First-principles data

compound	symmetry	system	theory	remark	result
wurtzite GaN	-	(101̄0) face, film thickness 11.2 Å	DFT-PBE	-	surface energy 1.6 J/m2
InGaSb2	I-42d	-	DFT (r2SCAN)	doubtful: it includes the strain energy of another functional's geometry	formation energy -0.2 eV/atom
trigonal GeSi₄C	No. 156	(112̄0) face, film thickness 3.6 Å	DFT (r2SCAN)	doubtful: it includes the strain energy of another functional's geometry	surface energy 0.7 J/m2
rhombohedral CdAl₂SO₃	No. 166	Ag(Cd) center, 1 out of 4	DFT (LDA)	doubtful	net spin moment of the cell 0.059 μB; largest spin moment on one atom 0.014 μB